According to r²SCAN+rVV10, Ti-site co-substituted SrTiO3 perovskite (1 Ga + 1 Nb, 4-f.u. cell) (lowest arrangement found, stress-free, space group P4) (remark: not checked against measurements) has a mean bond length of Sr of 2.723 Å, a shortest bond of Sr of 2.630 Å, an effective coordination number of Sr of 10.9, a largest displacement of Sr from its ideal site of 0.15 Å, a mean bond length of Nb of 1.978 Å and a shortest bond of Nb of 1.954 Å.

According to r²SCAN+rVV10, Ti-site co-substituted SrTiO3 perovskite (1 In + 1 Ta, 8-f.u. cell) (lowest arrangement found, stress-free, space group P1) (remark: not checked against measurements; functionals give different space groups) has a mean bond length of Sr of 2.721 Å, a shortest bond of Sr of 2.485 Å, an effective coordination number of Sr of 10.5, a largest displacement of Sr from its ideal site of 0.16 Å, a mean bond length of Ti of 1.950 Å and a shortest bond of Ti of 1.842 Å.

According to r²SCAN+rVV10, perovskite SrSnO3 ((110) film at -2% biaxial strain, space group Pnma) (remark: not checked against measurements) has a mean bond length of Sr of 2.628 Å, a shortest bond of Sr of 2.465 Å, an effective coordination number of Sr of 8.1, a largest displacement of Sr from its ideal site of 0.21 Å, a mean bond length of Sn of 2.043 Å and a shortest bond of Sn of 2.021 Å.

At the r²SCAN+rVV10 level, the Sr5Ti4O13 member of the Ruddlesden-Popper homologous series ((001) film at +0.5% biaxial strain, space group Ccc2) (remark: not checked against measurements; its symmetry isn't settled) shows a mean bond length of Sr of 2.719 Å, a shortest bond of Sr of 2.471 Å, an effective coordination number of Sr of 10.6, a largest displacement of Sr from its ideal site of 0.03 Å, a mean bond length of Ti of 1.954 Å and a shortest bond of Ti of 1.924 Å.

According to r²SCAN+rVV10, perovskite-phase SrTiO3 with Ca occupying 4 of the Sr sites in 8 formula units (one quasi-random cell, (001) film at -3% biaxial strain, space group P42mc) (remark: not checked against measurements; for one orientation of the dopants) has a mean bond length of Sr of 2.647 Å, a shortest bond of Sr of 2.443 Å, an effective coordination number of Sr of 9.8, a largest displacement of Sr from its ideal site of 0.25 Å, a mean bond length of Ca of 2.502 Å and a shortest bond of Ca of 2.320 Å.

According to r²SCAN+rVV10, Ruddlesden-Popper Sr2TiO4 (stress-free, space group I4/mmm) (remark: not checked against measurements) has a mean bond length of Sr of 2.661 Å, a shortest bond of Sr of 2.466 Å, an effective coordination number of Sr of 8.7, a largest displacement of Sr from its ideal site of 0.04 Å, a mean bond length of Ti of 1.952 Å and a shortest bond of Ti of 1.938 Å.

At the r²SCAN+rVV10 level, perovskite SrTiO3 with 2 Ta for Ti and 1 Sr vacancy in 8 formula units (lowest arrangement found, stress-free, space group P2) (remark: not checked against measurements) shows a mean bond length of Sr of 2.722 Å, a shortest bond of Sr of 2.594 Å, an effective coordination number of Sr of 11.2, a largest displacement of Sr from its ideal site of 0.19 Å, a mean bond length of Ta of 1.974 Å and a shortest bond of Ta of 1.934 Å.

At the r²SCAN+rVV10 level, a coherent, periodic (111) multilayer of perovskite-phase SrTiO3 and CaZrO3 (2 and 2 cation planes in turn, stress-free, space group R3) (remark: not checked against measurements) shows a mean bond length of Sr of 2.708 Å, a shortest bond of Sr of 2.512 Å, an effective coordination number of Sr of 9.7, a largest displacement of Sr from its ideal site of 0.13 Å, a mean bond length of Ca of 2.396 Å and a shortest bond of Ca of 2.307 Å.